Calculations on silver on the bismuth site in AgBiF4 in P4/mmm, #123 (in the growth that favours it most) with r2SCAN with HSE06 band edges (remark: further charges may be stable) yield an energy of defect formation with the Fermi level at the gap centre of -1.25 eV. Calculations on Ag on Cu's site in Cu3N in Pm-3m (in equilibrium with the phases into which the crystal would decompose) with r2SCAN with HSE06 band edges yield an energy of defect formation with the Fermi level at the gap centre of 0.79 eV. With r2SCAN, we obtain for a random alloy of Nb0.75Ti2.25B4 in Immm an average volume per atom of 9.9 Å³/atom. With DD-RSH-CAM, we obtain for Ba vacancy in BaSr4Au2O8 in I4/mmm (remark: further charges may be stable) a (0/2-) thermodynamic transition level above the valence band edge of 1.34 eV and a (0/2-) thermodynamic transition level below the conduction band edge of 3.06 eV. With r2SCAN with HSE06 band edges, we obtain for a silicon-for-aluminum substitution in ZnAl2O4 spinel in Fd-3m, #227 (in the growth that favours it most) a formation energy at the VBM for charge state +1 of -2.84 eV and a formation energy at the VBM for charge state 0 of 3.08 eV. Calculations on a nitrogen-for-sulfur substitution in ordered AgInSe0.5S1.5 in C2, #5 (site 2b at 0 0.25 0.5, in the growth that favours it most) with r2SCAN+rVV10 with HSE06 band edges yield a formation energy at the VBM for charge state +1 of 4.41 eV, a formation energy at the VBM for charge state 0 of 3.61 eV and a formation energy at the VBM for charge state -1 of 4.18 eV. With r2SCAN+U, we obtain for the (10-11) face of PbNiF6 in R-3, #148 (terminated by half a plane of Ni, with F beneath) a mean in-plane tensile surface stress of -0.2 N/m. Calculations on an oxygen-for-tellurium substitution in BaTe in P63/mmc, #194 with r2SCAN+rVV10 with HSE06 band edges yield a zero-phonon line energy E_ZPL for capture of an electron by the defect with charge +2 of 1.37 eV, a Franck–Condon shift for electron capture at charge +2 of 0.69 eV, a ⟨ħω⟩ (e⁻ capture, initial q = +2) of 11 meV, a Huang–Rhys factor S (lower bound, electron capture, q = +2) of 63.3, a classical nonradiative multiphonon (NMP) barrier for electron capture in charge state +2 of 0.17 eV and a PL peak position for radiative electron capture by the +2 charge state of 0.68 eV. With r2SCAN+rVV10, we obtain for the (1 0 0) face of In2Se in Pnnm, #58 (In-terminated, with Se and In beneath) a mean in-plane tensile surface stress of 0.7 N/m. Calculations on the (110) surface of Cd4BeTe5 in I-4 (ending in half a plane of Te over Cd) with r2SCAN+rVV10 yield an energy of occupied surface states above the valence band maximum of 0.66 eV and a mean in-plane tensile surface stress of 0.2 N/m. With r2SCAN with HSE06 band edges, we obtain for a nitrogen-for-oxygen substitution in pseudowollastonite-type BaGeO3 (site 8f at 0.11 0.31 0.75) (remark: further charges may be stable) a zero-phonon line energy E_ZPL for capture of an electron by the defect with charge 0 of 3.06 eV, a Franck–Condon shift for electron capture at charge 0 of 1.12 eV, a ⟨ħω⟩ (e⁻ capture, initial q = 0) of 58 meV, a Huang–Rhys factor S (lower bound, electron capture, q = 0) of 19.3, a classical nonradiative multiphonon (NMP) barrier for electron capture in charge state 0 of 0.85 eV and a PL peak position for radiative electron capture by the 0 charge state of 1.94 eV. Calculations on the (1 3 1) face of MgSn5Te6 in C2/m, #12 (Te-terminated, with MgSn5Te4 beneath, from the bulk band edges) with HSE06 yield a valence band maximum below the vacuum level of 4.08 eV. With r2SCAN, we obtain for the (1 1 0) face of α′-Ag3In (AgIn-terminated, with 2 Ag beneath and, on the other side, terminated by 2 Ag, with AgIn beneath) an average surface energy of 0.92 J/m^2 and a mean direction-averaged surface stress (tensile positive) of 0.9 N/m. Calculations on a neutral silver vacancy in AgRhF6 in P-1, #2 (Ag-rich) with r2SCAN yield a ΔE_f without atomic relaxation of 3.23 eV and a total magnetic moment change ΔM of 1 μ_B. With r2SCAN, we obtain for Ga on Mg's site next to Li on Mg's site in MgO in Fm-3m a (0/2-) thermodynamic transition level above the valence band edge of 5.33 eV. Calculations on a random alloy of Ni0.5Co0.5Al in Pm-3m with r2SCAN yield a formation enthalpy of -0.59 eV atom⁻¹.